We ran HSE06 hybrid DFT on Al on Si's site next to interstitial F in 4H-SiC (space group P63mc) (4H polytype, charge -1, spin 1/2, on the hexagonal site of Si, about C1 symmetry, nucleus: C with 3 Si at 1.83 to 1.90 Å, with the most spin) (remark: this charge is never the stable one) and found that its principal ¹³C hyperfine coupling constant of smallest magnitude is 0.45 MHz, its middle principal component of the carbon-13 HFC tensor (ordered by magnitude) is 0.48 MHz, its largest-magnitude principal value of the ¹³C hyperfine tensor is 173 MHz and its core contribution to A_iso(¹³C) is -66.3 MHz.